DFT results

According to r2SCAN meta-GGA, Zr2B in R-3m (remark: the crystal is unstable) has an energy given off on taking up solid Mg of 0.11 eV per Mg atom. According to r2SCAN meta-GGA, V3C2 in Cmcm has an energy given off on taking up solid Mg of 0.00 eV per Mg atom and a mass that the first step takes up as Mg of 0.0 %. According to r2SCAN meta-GGA, Ni$_{8}$SiP$_{2}$ in #71 (remark: the crystal is unstable) has an energy given off on taking up solid Mg of 2.06 eV per Mg atom. At the r2SCAN meta-GGA level, Cs$_{2}$MgSn in #63 shows an energy given off on taking up solid Mg of 0.00 eV per Mg atom and a mass that the first step takes up as Mg of 0.0 %.